Computed values

compound & space group & system & theory & result \\
\hline
Cu3La2Pd & No. 25 & - & PBEsol & wavenumber of the lowest-lying optical phonon at the Brillouin zone centre (negative if imaginary) 66.01 cm^-1; electron-phonon coupling parameter 0.521; electron mean free path (EMFP) at 300 K 4.596 nm \\
Ba2AgAuP2 & P-6m2 & - & PBEsol & wavenumber of the lowest-lying optical phonon at the Brillouin zone centre (negative if imaginary) 63.29 cm^-1 \\
As4Ga4InP & No. 160 & - & PET-OMat-S+D3(BJ) (machine-learned potential) & wavenumber of the lowest-lying optical phonon at the Brillouin zone centre (negative if imaginary) 33.66 cm^-1 \\
w-boron nitride & No. 186 & +1.12% [1-100]/[11-20] shear strain & LDA & wavenumber of the lowest-lying optical phonon at the Brillouin zone centre (negative if imaginary) 477.5 cm^-1 \\